{"formula": "the aqueous cleavage of the Si-N bond of Si(NH2)2F-NHSiH3 (a cluster model of silicon nitride) by HF", "case": "no further explicit waters, etchant at 1 mol/L, associative path", "xc": "ωB97M-V/SMD//B3LYP-D4", "remark": "this method missed its lab check", "Gibbs free energy of association of the separated reactants into the reactant complex at 25 °C [kJ mol⁻¹]": -7.2, "Gibbs energy of activation for TS1 measured from the separated reactants (Si-F formation and H transfer, 25 °C) [kJ mol⁻¹]": 49.1, "Gibbs free energy of the intermediate (adduct) relative to the separated reactants at 25 °C [kJ mol⁻¹]": -41.4, "free energy of the second transition state (Si–N bond breaking) relative to the isolated reactants at 25 °C [kJ mol⁻¹]": -40.8, "relative Gibbs energy of the post-reaction complex (25 °C, separated reactants as zero) [kJ mol⁻¹]": -49.1}
{"formula": "chlorine incorporated in place of oxygen in a low-density amorphous InGaZnO4 network (mass density 5.53 g/cm³)", "case": "Fermi energy at the conduction band edge, ½Cl2 and ½O2 reference states, O site formerly bound to Ga (1.86 Å), Zn (1.96 Å), In (2.11 Å)", "xc": "HISS", "remark": "a learned potential made the glass; not checked against measurements; one site in one model", "charged-state formation energy (q = +1) [eV]": 1.81, "charged-state formation energy (q = -1) [eV]": 1.92}
{"formula": "gaseous GeHF3", "case": "name: trifluorogermane", "xc": "B2GP-PLYP-D3(BJ)//ωB97X-D3(BJ)", "remark": "not checked against measurements", "adiabatic ionisation potential (AIP) [eV]": 13.17, "electron affinity E(optimized neutral) − E(optimized anion) [eV]": 0.55, "vertical detachment energy of the anion [eV]": 2.91}
{"formula": "a-HfO2 (6.7 OH/nm²)", "case": "surface Hf atom (bonded to 6 O, and to O of the adsorbate; 3.2 Å below the adsorbate-free surface's top heavy atom) beside intact adsorbed SiMe3(OEt), surface coverage 0.84 nm⁻²", "xc": "r2SCAN+rVV10", "remark": "one small patch, and a learned potential made the glass", "d_min(Hf–O) [Å]": 2.01, "d_max(Hf–O) [Å]": 2.27, "interatomic distance of the Hf-O bond (substrate to adsorbate) [Å]": 2.42}
{"formula": "gas-phase reaction RuCp2 → RuCp + Cp", "xc": "a collision-limit estimate on PBE0-D3(BJ)", "remark": "not checked against measurements", "common logarithm of an upper bound on the high-pressure-limit rate constant in s⁻¹ at 200 °C": -41.5, "common logarithm of an upper bound on the high-pressure-limit rate constant in s⁻¹ at 300 °C": -30.4, "common logarithm of an upper bound on the high-pressure-limit rate constant in s⁻¹ at 400 °C": -22.6}
{"formula": "Mo monomer on Ru(0001) with a quarter of the first-layer atoms replaced by Co", "xc": "PBEsol", "remark": "the added element's arrangement is assumed", "nearest-neighbor Ru distance at the saddle point of the minimum-barrier hop [Å]": 2.24, "transition-state height above the clean surface's topmost atom, for the lowest-barrier hop [Å]": 1.68, "Bader charge in the transition state (TS) of the easiest hop [e]": 0.43, "adatom local spin magnetic moment, magnitude, by Hirshfeld analysis at the saddle of the minimum-barrier hop [μB]": 0.02}
{"formula": "isolated neutral Sr–Nb atom pair", "case": "state: lowest found, energy reference: free atoms", "xc": "scalar-relativistic Hartree-Fock", "remark": "not checked against measurements", "interaction energy ΔE_int at 1.3 Å [eV]": 62.67, "interaction energy ΔE_int at 1.4 Å [eV]": 43.01, "interaction energy ΔE_int at 1.5 Å [eV]": 29.61, "interaction energy ΔE_int at 1.6 Å [eV]": 20.47, "interaction energy ΔE_int at 1.8 Å [eV]": 10.10, "interaction energy ΔE_int at 2 Å [eV]": 5.164}
{"formula": "amorphous Si40O70 (SiOₓ, x = 1.75)", "case": "reaction Si-Si + H2O → Si-OH + H-Si of one molecule with one Si-Si bond, avg. over 3 typical bond sites", "xc": "r2SCAN+rVV10", "remark": "barely checked against measurements; the glass is a bond-switching model; probably about 0.2 eV too low, to judge by coupled cluster on molecules; many such bonds gave no path", "reaction barrier measured from the free molecule and the empty glass [eV]": 1.65, "barrier to reaction from the molecule's energetically most favourable state beside the bond [eV]": 1.97}
{"formula": "substitutional Ti at a top-layer Si site of Ni/Si-terminated NiSi(111)", "case": "cell edges b₀ < a₀ < c₀", "xc": "RPBE on rescaled rev-vdW-DF2 geometries", "remark": "the same calculation in rev-vdW-DF2 missed its lab check on pure metals", "E_f(Ti_Si) with respect to solid Ti and Si [eV]": 0.15, "seg. energy (ref. like site at depth 4.9 Å, negative favors this site) [eV]": -0.35}
{"formula": "intermetallic Hf6PtAl2", "sg": "P-62m, #189", "case": "r²SCAN geometry", "xc": "r2SCAN + SOC", "(ρ₀λ)_a, constant mean free path [×10⁻¹⁶ Ω m²]": 49.6, "(ρ₀λ)_c, constant mean free path [×10⁻¹⁶ Ω m²]": 6.04, "ρλ (constant λ, from direction-averaged σ) [×10⁻¹⁶ Ω m²]": 14.6}
{"formula": "CuAl2 (copper dialuminide)", "sg": "I4/mcm, #140", "case": "random distribution of interstitial carbon, 11.9 defects per 100 lattice sites", "xc": "PBEsol", "Fermi-level DOS per atom [states/(eV atom)]": 0.25}
{"formula": "one Pd atom on suspended single-layer 1H-WSe2 with one O substituting for Se on the upper side", "xc": "r2SCAN+rVV10", "remark": "not checked against measurements", "penetration barrier from above, relative to the landing site [eV]": 3.44, "through-layer migration barrier for an atom landing on the lower face, relative to its landing site [eV]": 3.62}